| Compound | Space group | Functional | Formation energy from the elements [eV atom⁻¹] |
|---|---|---|---|
| Sr24GaIr7O48 | P-1 | r2SCAN meta-GGA | -2.29 |
| monoclinic HgIn2Se3 | C2/m | r2SCAN+rVV10 | -0.51 |